Si DB with Si_2O backbonding near the interface of HfO2/SiO2/Si(001), 0.6 Å beneath the top (001) surface of Si in contact with SiO2, interface 1 by HSE06 hybrid DFT (remark: one site in one model) → total spin magnetic moment (q = 0) 1 μ_B, d(Si–O), shortest bond of the Si atom, q = 0 1.659 angstrom, IAO partial charge on Si (charge state 0) 0.52 e, largest atomic Hirshfeld spin population, on Si, charge state 0 0.55 μ_B
N_O defect in amorphous InGaZnO4 with a low mass density of 4.75 g cm⁻³, in place of O that had bonds to Ga (1.88 Å), Zn (2.01 Å) and In (2.26 and 2.45 Å), n-type limit (EF at CBM), ½N2 and ½O2 reservoirs by HSE06 (relaxed in HSE06) (remark: a learned potential made the glass; not checked against measurements, and a related check on crystals missed; one site in one model) → formation energy of the defect in the +1 charge state 4.86 eV, formation energy of the defect in the 0 charge state 4.41 eV, formation energy of the defect in the -1 charge state 3.26 eV
non-crystalline SiO2 with 4.1 surface OH groups per square nanometer, reaction [CH3O3S]* + HfCp(NMe2)3 → NMe2* + [CH3O3S]Hf(C5H5)(NMe2)2 (HfCp(NMe2)3 = (cyclopentadienyl)tris(dimethylamido)hafnium) at a full inhibitor layer of methanesulfonic acid (bound by MeSO3H + OH* → CH3SO3* + H2O; 3.4 per nm²), less one molecule per cell,, 1.45 nm² slab cell, gas phase at 10 Pa by transition-state theory on optB88-vdW//r²SCAN+rVV10 (remark: not checked against measurements; one patch of a glass that a learned potential made; the slab has a lower form; with estimated vibrations) → log10 of the site-normalized net reaction rate in s⁻¹ at 150 °C, with competing channels neglected -4.9, log10 of the site-normalized net reaction rate in s⁻¹ at 250 °C, with competing channels neglected -5.2, log10 of the site-normalized net reaction rate in s⁻¹ at 350 °C, with competing channels neglected -5.4
wurtzite GaN with 8.33% Y on the cation sublattice, (0001) film, εxx = εyy = -3%, single SQS cell (Ga44Y4N48) by r2SCAN meta-GGA (remark: not checked against measurements) → longitudinal acoustic velocity along c (open circuit) 7.92 km/s
gaseous WH2Cl2, name: dichlorodihydridotungsten by ωB97X-D3(BJ) → ZPE 0.418 eV, lowest harmonic frequency 91 cm^-1, max. harmonic vib. freq. 2082 cm^-1
H_i in a-In-Ga-Zn-O (In:Ga:Zn = 1:1:4), averaged over 4 sites with In1Zn1 surroundings by HSE06 hybrid DFT (remark: a learned potential made the glass; probably too shallow; leaves out levels buried in the valence band) → Kohn-Sham eigenvalue of the occupied H state minus E_CBM (q = -1) -2.00 eV
tetragonal copper dialuminide [I4/mcm, no. 140], S diffusing interstitially, fastest direction: [001], at 1 bar H2S and 1 bar H2, dilute limit, compound formation neglected by RPBE + harmonic transition-state theory on rescaled r²SCAN geometries and vibrations (remark: not checked against measurements) → base-10 logarithm of the permeability in atoms per meter per second at 100 °C -2.8, base-10 logarithm of the permeability in atoms per meter per second at 400 °C 7.3, base-10 logarithm of the permeability in atoms per meter per second at 800 °C 12.1
Si [Fd-3m], cleavage through a sheet of Ge on Si sites in the (110) plane, 1.19 Ge per nm² or 1 per 4 primitive cells of the plane, neutral cell, cut between atomic planes 1.92 Å apart by HSE06 on r²SCAN geometries (remark: not checked against measurements) → change in relaxed work of separation per Ge atom (bulk-to-surface segregation energy, negative if embrittling) -0.32 eV, relative change in relaxed W_sep vs. the pure crystal -1.8 %, ideal work of separation to form two relaxed surfaces 3.44 J/m^2
MoO2Cl2/Mo(111) by RPBE//rev-vdW-DF2 (remark: the same calculation in rev-vdW-DF2 missed its lab check on binding energies; some starts fell apart, so it may be short-lived) → Gibbs adsorption energy within the harmonic approximation at 200 °C and 10 Pa -2.79 eV, Gibbs adsorption energy within the harmonic approximation at 300 °C and 10 Pa -2.50 eV, Gibbs adsorption energy within the harmonic approximation at 400 °C and 10 Pa -2.21 eV
cyclo[CCCH(O)CHCH]* on Ru(10-11) by rev-vdW-DF2 → net adsorbate charge (Bader partitioning of the electron density) -1.13 e, work function change upon adsorption at one adsorbate per 0.93 nm² -0.58 eV, highest harmonic wavenumber of the adsorbate 3104 cm^-1
cubic rocksalt (B1) Al0.75Sc0.25N with 16.7% gadolinium substitution on the cation sublattice, fully relaxed, single Al28Sc12Gd8N48 SQS by HSE06 on r²SCAN+rVV10 geometries (remark: not checked against measurements; 4f levels left out) → ΔEv relative to wurtzite (anion alignment) 0.92 eV, conduction band minimum relative to that of the wurtzite phase, anion-aligned -1.19 eV
clean tungsten (110) surface, reaction [C3H8N]* + Hf(NMe2)4 → NMe2* + [C3H8N]Hf(NMe2)3* (Hf(NMe2)4 = tetrakis(dimethylamido)hafnium) at a full inhibitor layer of trimethylamine (bound by NMe3 → C3H8N* + ½ H2; 3.4 per nm²), less one molecule per cell,, 1.48 nm² supercell by optB88-vdW//r²SCAN+rVV10 (remark: not checked against measurements; an unconfirmed saddle) → ETS relative to the separated reactants 0.81 eV, activation barrier relative to the adsorbed state 1.82 eV
elementary step Ir(CH2CHCH2)2* → Ir(CH2CHCH2)(CH2CCH2)* + H* on the Si-terminated (011) surface of IrSi (axes b < a < c) by RPBE//rev-vdW-DF2 (remark: this method puts whole depositions too far uphill) → surface reaction energy ΔE, each adsorbate in its own cell -0.27 eV
amorphous gallium-zinc oxide (1:5 Ga:Zn), Zn atom (with a share of the trapped electrons; neighbours O at 1.94, 2.00 and 2.16 Å; nearest metal Zn at 2.54 Å; 3.7 Å from the defect) at interstitial H (charge -1; as a hydroxyl; nearest metals Zn at 2.4 Å, Zn at 2.4 Å, Zn at 2.6 Å, Zn at 2.6 Å and Zn at 3.3 Å) by HSE06 ΔSCF on r²SCAN geometries (remark: not checked against measurements; a learned potential made the glass; it may ionize in a larger cell; metals trap two of the electrons, and in HSE06 such forms are almost never as stable as charge +1; includes a lasting rearrangement of the glass; without the cell's charged background, about 0.2 eV higher per unit of positive charge) → core-electron binding energy shift ΔCEBE of Zn 2p from the Zn mean in the defect-free film -0.19 eV
atom of carbon bound to the silicon-terminated (111) face of CoSi2 already covered with 3.6 CO units per square nanometer, surface cell area 1.12 nm² by r²SCAN+rVV10//rev-vdW-DF2 (remark: the same calculation in rev-vdW-DF2 missed its lab check on clean surfaces; the surface itself rearranges) → weakening of adsorption relative to the clean surface (positive if weaker) 0.86 eV
monoclinic gallia, Zn dopant on a Ga site (Zn_Ga), charge +1, spin 1, on the Ga site with 4 O at a mean 1.84 Å, about Cs symmetry, nucleus: Ga with 4 O at 1.81 to 1.91 Å, 1.91 Å from the atom with the most spin, mean of 2 alike by PBEsol on HSE06 geometries → ⁶⁹Ga quadrupole coupling constant 25.1 MHz, N↑ − N↓ in the atom's Voronoi cell -0.004 electrons
amorphous oxide with a metal composition of In:Ga:Zn = 2:1:1, Zn atom (bonded to 5 O; 2.62 Å from the defect) at an O vacancy holding one H (charge +1; as H on metal; the missing O was bonded to 2 In and 1 Ga; nearest metals In at 2.1 Å, In at 2.4 Å, Zn at 2.6 Å, Ga at 2.7 Å and Zn at 3.1 Å) by LAK on r²SCAN geometries (remark: such values missed their lab check; a learned potential made the glass) → QCC C_Q for Zn-67 2.1 MHz
non-crystalline HfO2 with 6.7 surface OH groups per square nanometer, reaction O-H* + MoO2Cl2 → O-MoO2Cl* + HCl at a full inhibitor layer of butanethiol (bound by BuSH + OH* → C4H9S* + H2O; 3.3 per nm²), 1.19 nm² slab cell, gas phase at 10 Pa by transition-state theory on HSE06-D3(BJ)//r²SCAN+rVV10 (remark: not checked against measurements; from a constrained structure, not a true saddle; one patch of a glass that a learned potential made; the top may be a constrained point on the way into the layer; with estimated vibrations) → log10 k_fwd (k_fwd in s⁻¹, adsorbed reactant) at 400 °C 4.8
the asymmetric 33.6° grain boundary (-2 -13 5)/(-3 -3 2) (Σ33) in fcc Ir by r²SCAN + Landauer transport (remark: this method missed its lab check) → specific resistance (resistance × area) 0.686 fΩ m², mean probability of electron backscattering into the (-2 -13 5) grain for incidence from that grain 58.9 %, mean probability of electron backscattering into the (-3 -3 2) grain for incidence from that grain 56.5 %, ballistic Landauer conductance per unit area 0.8408 ×10¹⁵ S/m²
zinc-blende gallium monophosphide, H in an interstitial position (H_i), defect charge -1, carrier-phonon scattering not included by PBEsol (partly with r²SCAN force constants) + T-matrix and Boltzmann transport (remark: the same calculation in r2SCAN missed its lab check on dopants that give free carriers; the defect's scattering is probably a little low; may not be converged in the phonon mesh) → lattice contribution to the thermal conductivity at 300 K with 1 × 10¹⁷ defects per cm³ 96.0 W/m-K, κph (T = 300 K, n_def = 1 × 10¹⁸ cm⁻³) 89.5 W/m-K, lattice thermal conductivity κl (300 K, 1e19 defects/cm³) 67.2 W/m-K, κL at 300 K with 1 × 10²⁰ defects/cm³ 35.3 W/m-K, phononic thermal conductivity at 300 K with 1 × 10²¹ defects per cubic centimetre 15.0 W/m-K
amorphous Al2O3 with 7.2 OH per nm², 2,2,6,6-tetramethyl-3,5-heptanedione (enol) adsorbed, 2.22 nm² cell by transition-state theory on rev-vdW-DF2//r²SCAN+rVV10 (remark: not checked against measurements; one patch of a glass that a learned potential made; the slab has a lower form) → kB T² d ln k_des/dT for molecular desorption at 250 °C 1.14 eV, base-10 logarithm of the rate constant for desorption of the intact molecule in s⁻¹ at 150 °C 5.2, base-10 logarithm of the rate constant for desorption of the intact molecule in s⁻¹ at 250 °C 7.8, base-10 logarithm of the rate constant for desorption of the intact molecule in s⁻¹ at 350 °C 9.6, base-10 logarithm of the rate constant for desorption of the intact molecule in s⁻¹ at 450 °C 10.8
gaseous TiHCl, name: chlorohydridotitanium by ωB97X-D3(BJ) → net atomic charge of titanium in the Hirshfeld scheme 0.47 e, net atomic charge of hydrogen in the Hirshfeld scheme -0.21 e, net atomic charge of chlorine in the Hirshfeld scheme -0.27 e, Hirshfeld spin population ρ_spin(Ti) 1.98, Hirshfeld spin population ρ_spin(H) 0.00, Hirshfeld spin population ρ_spin(Cl) 0.02
appearance of I⁺ from gaseous WO2I under electron impact (co-products: WO2 + 2 e⁻) by PBE0-D3(BJ)//ωB97X-D3(BJ) (remark: not checked against measurements; includes a large, rough spin-orbit shift) → 0 K thermochemical threshold energy 13.89 eV
Al(N(CH3)2) adsorbate on IrAl(110) with mixed Al/Ir termination by r²SCAN+rVV10//rev-vdW-DF2 (remark: the same calculation in rev-vdW-DF2 missed its lab check) → formation energy (reference phases: Al(s), CH4(g), NH3(g), H2(g)) -0.32 eV